First-principles data

strontium cerium iodide (SrCeI<sub>4</sub>) (space group C2/c) was studied in r²SCAN+U, where its abs(m<sub>spin</sub>) on Ce (SOC) equals 1.37 μ_B.

Within r²SCAN+U+rVV10, monoclinic PbMnI4 (space group No. 12) is found to have an abs(m<sub>spin</sub>) on Mn (SOC) of 4.64 μ_B.